[RPBE + harmonic transition-state theory on rescaled rev-vdW-DF2 geometries and vibrations] inward diffusion of H at the Al-terminated γ-TiAl(110) surface, indices of the four-atom cell, the most weakly bound atom of an adsorbed layer of 10.2 H atoms/nm² (7 per cell), with the others left on the surface, from its most stable site on the surface to that up to 2.15 Å deep, no tunneling (remark: not checked against measurements; rough, as the saddle is mainly a motion of other atoms): log₁₀[k(200 °C)/s⁻¹] = 0.8, log₁₀[k(300 °C)/s⁻¹] = 2.9, log₁₀[k(400 °C)/s⁻¹] = 4.4
[RPBE + harmonic transition-state theory on rescaled rev-vdW-DF2 geometries and vibrations] indiffusion of atomic fluorine at the silicon/titanium-terminated Ti₅Si₃(0001) surface, adsorbed fluorine at 4.2 atoms per nm² (2 per cell), only the most loosely bound atom below the surface, moving from its most favorable site at most 2.15 Å deep to the most favorable one between 2.15 and 4.3 Å deep (remark: not checked against measurements; run without spin, though it may be magnetic): log₁₀[k(200 °C)/s⁻¹] = -2.5, log₁₀[k(300 °C)/s⁻¹] = 0.2, log₁₀[k(400 °C)/s⁻¹] = 2.0
[RPBE + harmonic transition-state theory on rescaled rev-vdW-DF2 geometries and vibrations] B diffusion away from the bulk at the Sc-terminated ScSi(010) surface, axes c < a < b, 1.7 B atoms/nm², from the most stable site within 2.15 Å below the surface to the most stable surface site (remark: not checked against measurements; run without spin, though it may be magnetic; metastable, as a structure with a displaced host atom lies over 1 eV lower): log₁₀[k(200 °C)/s⁻¹] = 9.0, log₁₀[k(300 °C)/s⁻¹] = 9.7, log₁₀[k(400 °C)/s⁻¹] = 10.2
[transition-state theory on r²SCAN+rVV10] amorphous hydrogenated silicon carbonitride (a-SiCN:H) containing 21 at.% hydrogen (Si₄₆N₃₂C₂₆H₂₈ model), reaction Si-N + H2 → Si-H + H-N of one molecule with one Si-N bond, representative scissile bond of 1.79 Å, attacked Si center 4-fold coordinated by N, departing N 3-fold by Si, angled 115° and 124° from that bond (remark: not checked against measurements; the glass is a bond-switching model; this glass's gap and easiest reactions may be those of defects; no tunnelling or back reaction): log10(k/s⁻¹) at 400 °C, with the molecule already next to the bond = -1.9, decadic logarithm of the rate in s⁻¹, normalised per bond, with the dissolved molecules in equilibrium with 1 bar of gas at 400 °C = -12.0, log10(k/s⁻¹) at 900 °C, with the molecule already next to the bond = 4.1, decadic logarithm of the rate in s⁻¹, normalised per bond, with the dissolved molecules in equilibrium with 1 bar of gas at 900 °C = -4.1
[transition-state theory on r²SCAN+rVV10] ZrSiO₄ glass, reaction Zr-O + NH3 → Zr-NH2 + H-O of one molecule with one Zr-O bond, for one 2.19 Å bond chosen as representative, with 7 O around the Zr under attack and 1 Si plus 2 Zr around the leaving O, at 102° and 105° to the bond (remark: not checked against measurements; a learned potential made the glass; other bonds change too; may be several orders of magnitude too high; the search is unsure in glasses with a metal; includes the molecule's move from another atom, where it may react more easily; leaves out any barrier to the bond's final parting; no tunnelling or back reaction): log10(k/s⁻¹) at 25 °C, with the molecule already next to the bond = -11.5
[transition-state theory on r²SCAN+rVV10] Si₂N₂O glass, reaction Si-N + CH3OH → Si-OCH3 + H-N of one molecule with one Si-N bond, one typical 1.69 Å Si–N bond, bonded neighbours: 1 O and 3 N for the target Si, 3 Si for the outgoing N, whose back-bonds lie at 90° and 156° to the bond (remark: not checked against measurements; a learned potential made the glass; other bonds change too; may be several orders of magnitude too high; includes the molecule's move from another atom, where it may react more easily; the attacked bond doesn't fully break; no tunnelling or back reaction): log10(k/s⁻¹) at 25 °C, with the molecule already next to the bond = -14.3
[rev-vdW-DF2 + harmonic transition-state theory] outward diffusion of F at the Si-terminated TaSi2(10-12) surface, the most weakly bound atom of an adsorbed layer of 4.9 F atoms/nm² (5 per cell), with the others left on the surface, from its most stable site up to 2.15 Å deep to that on the surface (remark: not checked against measurements; a host atom moved far off its site): log₁₀[k(200 °C)/s⁻¹] = 9.2, log₁₀[k(300 °C)/s⁻¹] = 9.8, log₁₀[k(400 °C)/s⁻¹] = 10.3
[RPBE + harmonic transition-state theory on rescaled rev-vdW-DF2 geometries and vibrations] outward diffusion of hydrogen at the ferromagnetic Ni(100) surface, 1.8 at./nm² of H, subsurface-to-surface migration between the most stable sites, starting depth up to 2.15 Å, not corrected for tunneling (remark: the same calculation in rev-vdW-DF2 missed its lab check): log₁₀[k(200 °C)/s⁻¹] = 9.1, log₁₀[k(300 °C)/s⁻¹] = 9.8, log₁₀[k(400 °C)/s⁻¹] = 10.3